Calculated properties

Task: estimate the r²SCAN result for AgC₃N₄H₂ (Pna2₁).
Answer: maximum electromechanical coupling coefficient k_t² 0.8 %, maximum longitudinal piezoelectric stress coefficient 0.10 C/m2, largest transverse piezoelectric stress coefficient e31,f of a film clamped in plane 0.13 C/m2, maximum piezoelectric voltage constant g33 180.2 mV m/N, maximum energy harvesting figure of merit e31,f²/ε 0.4 GPa and hydrostatic piezoelectric strain constant 9.0 pC/N

Q: What does r²SCAN give for Al₂MnSi (P4₂/mnm)?
A: The atomic volume is 15.1 Å^3/atom.

Q: What does strained cells' levels (r2SCAN, without spin-orbit coupling) give for germanium monoxide (P2₁2₁2₁)?
A: The deformation potential constant for holes is 3.4 eV.

Task: estimate the Boltzmann equation in r2SCAN+rVV10 result for La₃S₆Y (R-3).
Answer: ratio of coherence conductivity κc to total lattice thermal conductivity κL at room temperature (BTE with the r2SCAN functional) 6.16 %, κL,max/κL,min at room temperature (r2SCAN, BTE) 1.27, smallest principal value of the lattice thermal conductivity tensor at room temperature from the Boltzmann transport equation with r²SCAN 3.11 W/m-K, ⟨Γ/ω⟩ (phonon BTE, r2SCAN, 300 K) 1.42 % and average κ_lat (r2SCAN+vdW, 300 K) 3.66 W/m-K

Task: estimate the AMSET without the carriers' screening of phonons (r2SCAN's bands fitted to HSE06's, with spin-orbit coupling) result for AgGaSTe (Cc).
Answer: μe (AMSET, 300 K) 479 cm2/V·s, maximum n-type power factor at room temperature (AMSET) 4.0 μW/(cm K²), AMSET thermopower at n = 10¹⁹ cm⁻³ and T = 300 K -100 μV K⁻¹, peak n-type ZT at room temperature with an assumed lattice thermal conductivity 0.11, AMSET electron mobility along the second-best axis at room temperature 468 cm2/V·s and polar optical phonon scattering rate of electrons in the pure crystal at room temperature 21.3 per ps

Task: estimate the r²SCAN result for Cu₄Te₄Ti (P-43m).
Answer: shear modulus 27 GPa and Young's modulus of elasticity 70 GPa

Task: estimate the r2SCAN+rVV10, harmonic result for NiSbAs (Pmn21).
Answer: lowest cell-doubling phonon frequency (r2SCAN, negative if imaginary) 63 cm⁻¹, highest Γ-point phonon frequency without LO-TO splitting (r2SCAN) 269 cm⁻¹, r2SCAN-calculated lowest optical vibrational frequency at Γ (minus sign for imaginary modes) 100 cm⁻¹, mean phonon wavenumber at the r²SCAN level 173 cm⁻¹, phonon zero-point energy computed with the r2SCAN functional 32.1 meV atom⁻¹ and upper edge divided by lower edge of the lowest-frequency gap in the r2SCAN phonon spectrum (set to 1 without a gap) 1

Task: estimate the r2SCAN, for the best-conducting or the mean polarisation result for HfMo2 (Fd-3m) (remark: above a zero of ε1 at 0.73 eV that is too damped to count).
Answer: energy ħω_pl of the lowest plasma resonance (highest-conductivity or mean polarisation) 10.34 eV

Q: What does derived from AMSET without the carriers' screening of phonons (r2SCAN's bands fitted to HSE06's, with spin-orbit coupling), and from the phonons' Boltzmann equation (r2SCAN+rVV10) give for AgBaTe₃Y (Cmcm)?
A: The dimensionless figure of merit at 900 K, optimised over electron concentration, with the phonon thermal conductivity scaled from 300 K is 0.7.

Q: What does r²SCAN give for CuAlTe2 (I-42d) (remark: without LO-TO splitting)?
A: The ω_max(Γ) is 320 cm⁻¹.

Task: estimate the r2SCAN+rVV10 result for a (211)-oriented dizirconium silicide surface (I4/mcm).
Answer: E_surf 2.29 J/m2

Q: What does Boltzmann equation in the hybrid HSE06, with As's mass set to 121.8 give for Ba2ZnAs2 (Ibam) (temperature: 300, grain: 20, mass of: As, mass: 121.8)?
A: The average lattice thermal conductivity at room temperature from the Boltzmann transport equation (HSE06, mass of one element changed) is 1.28 W/m-K, the κL along the highest-κL direction with one element's mass modified (BTE, HSE06, 300 K) is 1.59 W/m-K, the lattice thermal conductivity along the least conductive direction at room temperature (BTE, HSE06, atomic mass of one element changed) is 1.01 W/m-K, the κL,max/κL,min at room temperature (HSE06 phonon BTE, mass of one element altered) is 1.57, the directionally averaged lattice thermal conductivity of the isotopically pure crystal at room temperature from the Boltzmann transport equation using HSE06, with an altered atomic mass for one element is 1.28 W/m-K and the mean relative phonon linewidth at room temperature (BTE, HSE06, one element's mass changed) is 2.31 %.